Computed values

LAK on r2SCAN geometries gives an O atom (bonded to 2 Ga and 1 Zn; 3.42 Å from the defect) at an O vacancy (charge +2; the missing O was bonded to 1 Ga and 2 Zn; nearest metals Zn at 1.9 Å, Ga at 2.1 Å, Zn at 2.6 Å, Zn at 2.8 Å and Zn at 3.3 Å) in amorphous InGaZnO4 (a-InGaZnO4) (remark: such values missed their lab check; a learned potential made the glass) a ¹⁷O NMR quadrupolar coupling parameter C_Q of 4.42 MHz.